Computed values

With hybrid DFT (HSE06), we obtain for the (101) face of Ta5Nb4Ru [P4/mmm] (film 9.5 angstroms in thickness) a computed bandgap of 0.0 eV.
Calculations on Cl substituting for B in AlB2-type ScB2 [P6/mmm] (1 in 16) with hybrid DFT (HSE06) yield a DOS within ~0.4 eV of E_F of 0.201 states/eV per atom.
With hybrid DFT (HSE06), we obtain for the (001) face of NbWMo2C2 [P21] (film 12.1 angstroms in thickness) (remark: doubtful: it includes the strain energy of another functional's geometry) a surface energy σ of 3.5 J/m2.
Calculations on CsRbNbI6 [F-43m] with DFT (r2SCAN) yield a density of 4.589 g/cc, an average nearest-neighbour interatomic distance of 3.093 Å, a length of lattice vector a of 11.58 Å, an average nearest-neighbor distance around Cs (CN = 12) of 4.095 Å and an average nearest-neighbor distance around Rb (CN = 12) of 4.095 Å.
With DFT-PBEsol, we obtain for MgHf2Ir3 [P4/mmm] a volume per atom of 16 Å3/atom.
Calculations on VMo [Fd-3m] with DFT (r2SCAN) yield a length of lattice vector a of 6.128 Å, a density of 8.480 g/cc, an average nearest-neighbour interatomic distance of 2.653 Å and a shortest interatomic distance d_min of 2.653 Å.
With HISS, we obtain for the (010) face of MgPb2SSe2 [Imm2] (film 5.9 angstroms in thickness) an IP of 4.9 eV.
Calculations on the (11-20) face of IrCo4Ni2 [R3m] (film 5.1 angstroms in thickness) with DFT (r2SCAN) yield a DOS within ~0.2 eV of E_F of 0.808 states/eV per atom, an electron spin polarization in an energy window around E_F of -55.03 % and a largest on-site spin moment of 2.126 μB.
With EV93, we obtain for Ga substituting for Fe (next to 9 Ni and 3 Pd) in Fe3CoPd2Ni6 [Pm] (1 in 6) a DOS within ~0.4 eV of E_F of 0.737 states/eV per atom, an electron spin polarization in an energy window around E_F of -53.04 %, a total spin moment per cell of 26.43 μB and a largest on-site spin moment of 3.017 μB.
With DFT (r2SCAN), we obtain for the (110) face of LiBa2RuO6 [Fm-3m] (film 11.3 angstroms in thickness) an average nearest-neighbour interatomic distance of 2.059 Å, a z_max − z_min of the slab's atomic positions of 10.97 Å and a shortest interatomic distance d_min of 1.770 Å.
With DFT (r2SCAN), we obtain for the Va_Cu⁰ defect (4-fold site) in La2Cu3Ga4Ge [P-4m2] (calculated in a cell of 40 atoms) an average outward movement of the atoms coordinating the defect site of 0.086 Å and a maximum host-atom displacement Δr_max of 0.104 Å.
With DFT (r2SCAN), we obtain for Mg4Pt2AgPd5 [C2/m] a DOS within ~0.4 eV of E_F of 0.393 states/eV per atom and a mixing energy relative to Mg2PtPd3 and Mg2PtAg3 in the Cmmm structure of -9.724 meV/atom.